Computed values

Formula & Case & Theory & Remark & Nuclear quadrupole interaction constant C_Q(¹¹⁵In) [MHz] \\
\hline
non-crystalline InGaZnO$_4$ formed by cooling at 3 kelvin per picosecond & In atom (bonded to 5 O; 3.41 Å from the defect) at interstitial H (charge -1; as a hydroxyl; nearest metals Ga at 2.4 Å, Ga at 2.4 Å, In at 2.6 Å, In at 2.7 Å and In at 2.9 Å) & HSE06 on r2SCAN geometries & such values missed their lab check, which had only other elements; a learned potential made the glass; metals trap two of the electrons, and in HSE06 such forms are almost never as stable as charge +1 & 306 \\
amorphous In-Ga-Zn oxide (In:Ga:Zn = 3:1:2) & In atom (bonded to 6 O; 3.95 Å from the defect) at interstitial H (charge -1; as a hydroxyl; nearest metals In at 2.3 Å, In at 2.4 Å, In at 2.4 Å, In at 2.8 Å and In at 2.9 Å) & LAK on r2SCAN geometries & such values missed their lab check, which had only other elements; a learned potential made the glass; it may ionize in a larger cell; metals trap two of the electrons, and in HSE06 such forms are almost never as stable as charge +1 & -230 \\